Simulation summary

r2SCAN+U gives MgCrV(PO4)2(OH)2 (P-1) a formation energy of -2.4 eV per atom.

r2SCAN+rVV10 predicts that Ti3InN (Pm-3m) has a formation energy of -1.0 eV per atom.